TlSr<sub>2</sub>SbO<sub>6</sub> (R-3, #148) by r²SCAN → electron density-of-states effective mass 0.42 m₀, effective electron mass m<sub>n</sub>* in the direction of lowest mass 0.38 m₀, electron effective mass in the heaviest direction 0.45 m₀, splitting between the lowest and next conduction bands at the conduction band minimum 4.36 eV, density of states effective mass of holes m<sub>dh</sub> 5.21 m₀, hole effective mass in the lightest direction 2.23 m₀
mercury telluride (F-43m, #216) by r2SCAN+rVV10 → LSPR quality factor −ε′/ε″ (λ = 633 nm) 0.00, reflectance R at λ = 633 nm 42 %, visible light transmittance of a film 10 nm thick 36 %, ΔR between polarizations at 633 nm 0 points
YZn<sub>3</sub>N<sub>3</sub> (P6<sub>3</sub>/m, #176) by HSE06 → net magnetic moment μ 0.00 μB per atom
CsCuCdSb<sub>4</sub> (I-4m2, #119) by r2SCAN+rVV10 → average volume per atom 33.5 Å³ per atom
Ca<sub>2</sub>BN<sub>2</sub>(N<sub>3</sub>) (C2/m, #12) by r²SCAN → high-frequency relative permittivity 3.30, min. optical phonon freq. (Γ point) 114 1/cm, maximum phonon frequency ω<sub>max</sub> at Γ (with NAC) 2210 1/cm
AgIn<sub>2</sub>S<sub>3</sub>Br (Imm2, #44), temperature: 300 by Boltzmann equation in r2SCAN → Tr(κ<sub>L</sub>)/3 at 300 K from DFT (r2SCAN) and the Boltzmann transport equation 0.97 W/mK
BaAu<sub>4</sub> (I4/mmm, #139) by the learned potential PET-MAD, at its own relaxed structure and not DFT's → MLIP equilibrium volume V<sub>0</sub> 24.52 Å³ per atom, formation energy E<sub>f</sub> from a purely MLIP-based relaxation -0.471 eV per atom, energy above hull (E<sub>hull</sub>) from relaxation with only a machine learning interatomic potential 73 meV per atom
LiLaBiSb (P4/nmm) by r²SCAN → electrical resistivity due to phonon scattering at 300 K along the least resistive direction 25.60 μΩ cm, electrical resistivity anisotropy ratio (max/min) 28.01, electrical resistivity due to phonon scattering at 77 K, calculated with Ziman's formula and the r2SCAN functional 8.18 μΩ cm, r2SCAN phonon-limited TCR at 300 K 0.34 % per K, Drude momentum relaxation time at T = 300 K calculated with r²SCAN 10.5 fs, r2SCAN plasma frequency 3.52 eV
Lu2Au (Pnma) by r²SCAN → theoretical density 12.51 g/cm3, formation energy with respect to competing phases -86 meV per atom, E<sub>coh</sub> 4.74 eV per atom, Fermi-level density of states 0.53 per eV per atom
LaNiCdH<sub>2</sub> (P6<sub>3</sub>/mmc, #194) by r²SCAN → highest zone-centre vibrational wavenumber excluding the longitudinal-optical (LO) shift 1627 1/cm, minimum optical vibrational frequency 67 1/cm, frequency of H vibrating in phase with its periodic images 1016 1/cm
gamma-gallium selenide, start: r²SCAN by derived from G0W0@r2SCAN → calculated absolute deviation of the G₀W₀ quasiparticle gap from 2.3 eV 0.20 eV
SrIrSi<sub>3</sub> (I4mm, #107) by PBEsol → electrical resistivity due to phonon scattering at 300 K along the least resistive direction 21.23 μΩ cm, electrical resistivity anisotropy ratio (max/min) 1.30, resistivity due to phonon scattering at 77 K, calculated with Ziman's formula 3.06 μΩ cm, temperature coefficient of resistivity (TCR) due to electron-phonon scattering at 300 K 0.39 % per K, electron momentum relaxation time at 300 K (Drude model) 10.3 fs, plasma frequency (PBEsol) 4.34 eV
NaNbTe2 (P63/mmc) by r2SCAN+rVV10 → average volume per atom 25.1 Å³ per atom
CsNaLi3Cl5 (Amm2) by r²SCAN → calculated energy band gap 5.76 eV
tungsten trioxide (Cmcm, #63) by r2SCAN+rVV10 → min. optical phonon freq. (Γ point) 72 1/cm, maximum phonon frequency ω<sub>max</sub> at Γ (with NAC) 1020 1/cm, mean wavenumber of the polar vibrational modes 115 1/cm
Pb<sub>2</sub>SBr<sub>2</sub> (R-3m, #166) by r2SCAN+rVV10 → formation energy -0.87 eV per atom
SnB<sub>2</sub>O<sub>3</sub>F<sub>2</sub> (P3, #143) by r2SCAN+rVV10 → average volume per atom 10.3 Å³ per atom
K<sub>2</sub>Hf(BO<sub>3</sub>)<sub>2</sub> (R-3m, #166) by r²SCAN → theoretical density 4.44 g/cm3, formation energy with respect to competing phases -40 meV per atom, E<sub>coh</sub> 6.28 eV per atom
Na<sub>4</sub>Ga<sub>3</sub>Ge<sub>3</sub>O<sub>12</sub>Cl (P-43n, #218) by HSE06 → calculated energy band gap 5.46 eV
BeGa<sub>4</sub>As<sub>4</sub>Te (R3m, #160) by r²SCAN → E<sub>g</sub>^dir (r2SCAN starting bands) 0.90 eV
CaScNi<sub>2</sub>As<sub>2</sub> (P6<sub>3</sub>/mmc, #194) by r²SCAN → average C<sub>abs</sub>/V of a small sphere in water (λ = 700–1350 nm) 6.6 μm² per μm³, average C<sub>abs</sub>/V of a small sphere in water (λ = 400–700 nm) 13.6 μm² per μm³
LuSBr (Pbcn, #60), temperature: 300 by Boltzmann equation in r2SCAN+D4 → Tr(κ<sub>L</sub>)/3 at 300 K from DFT (r2SCAN) and the Boltzmann transport equation 3.24 W/mK, lattice thermal conductivity along the least conductive direction at 300 K (BTE, r2SCAN) 0.24 W/mK, ratio of maximum to minimum directional lattice thermal conductivity at 300 K from the Boltzmann transport equation with the r2SCAN functional 19.93, mean fractional phonon linewidth at T = 300 K from r²SCAN Boltzmann transport calculations 2.5 %, r2SCAN BTE coherent share of κ<sub>lat</sub> at 300 K 9 %
Pr<sub>2</sub>MgAu<sub>5</sub>Zn<sub>2</sub> (R-3m, #166) by PBEsol, quasi-harmonic to first order → average linear thermal expansion coefficient at 300 K (PBEsol) 16.7 10⁻⁶/K, average linear thermal expansion coefficient from 300 to 1000 K calculated with PBEsol 17.1 10⁻⁶/K, PBEsol Grüneisen parameter γ at 300 K 2.35, (∂P/∂T)_V at 300 K from PBEsol 4.75 MPa/K
KAcO<sub>2</sub> (R-3m, #166) by r2SCAN+rVV10 (remark: without LO-TO splitting) → top zone-centre optical mode 399 1/cm
Zr6RuPb2 (P-62m) by r²SCAN → net magnetic moment μ 0.00 μB per atom
K<sub>2</sub>NiTe (Cmcm, #63) by r2SCAN+rVV10 → average volume per atom 29.5 Å³ per atom
NaLaCu2Sb2 (P-3m1) by r²SCAN → net magnetic moment μ 0.00 μB per atom
Cs<sub>2</sub>AgAlF<sub>6</sub> (R-3m, #166) by r2SCAN+rVV10 → average volume per atom 16.9 Å³ per atom
silver aluminate (I-42d, #122) by HSE06 → formation energy -1.98 eV per atom
Sr<sub>3</sub>As<sub>2</sub>O<sub>3</sub>Te<sub>3</sub> (R3m, #160) by r2SCAN+rVV10 → net magnetic moment μ 0.00 μB per atom
K<sub>2</sub>AgPS<sub>4</sub> (I-4, #82), wavelength: 1064 by at 1064 nm, r2SCAN carried to HSE06's gap by Miller's rule → maximum phase-matched d<sub>eff</sub> at 1064 nm 10.51 pm/V, nonlinear optical figure of merit d²/n³ for phase matching at 1064 nm 13.286 pm²/V², powder SHG coefficient at 1064 nm 10.07 pm/V, maximum second-order NLO coefficient d with the second harmonic co-polarized with the 1064 nm pump 13.76 pm/V
NaInSnTe<sub>4</sub> (I-4, #82) by DD-r2SCANH with spin-orbit coupling → calculated energy band gap 1.87 eV